With rev-vdW-DF2, we obtain for HfPtS4 [P2/m] (remark: doubtful) a hole effective mass (harmonic mean over directions) of 0.606 m_0.
With LDA (VWN), we obtain for BaO [#129] (remark: doubtful) a hole effective mass (harmonic mean over directions) of 1.612 m_0.
With LDA, we obtain for a sheet of SnZrO4 a hole effective mass (harmonic mean over directions) of 1.708 m_0.
Calculations on InGa2P3 [I-4m2] (-1.2% uniaxial strain along [100]) with PBEsol yield a hole effective mass (harmonic mean over directions) of 0.188 m_0, a strain energy per atom of 1.161 meV atom⁻¹ and a uniaxial stress (tension positive) of -1.435 GPa.
Calculations on zincblende GeC (+3% biaxial strain in the (001) plane, other dimensions held) with LDA yield a hole effective mass (harmonic mean over directions) of 0.335 m_0, a strain energy per atom of 28.34 meV atom⁻¹ and a mean in-plane stress (negative in compression) of 11.97 GPa.
With PBEsol, we obtain for beta-Mg2P2O7 [#12] (+0.8% biaxial strain in the (001) plane) a hole effective mass (harmonic mean over directions) of 2.165 m_0, a strain energy per atom of 0.597 meV atom⁻¹ and a mean in-plane stress (negative in compression) of 1.439 GPa.
With PBEsol, we obtain for AlGa2ScO6 [#146] (remark: doubtful) a hole effective mass (harmonic mean over directions) of 1.853 m_0.
Calculations on hexagonal La2O3 (+0.8% biaxial strain in the (0001) plane) with r²SCAN (remark: doubtful) yield a hole effective mass (harmonic mean over directions) of 1.866 m_0.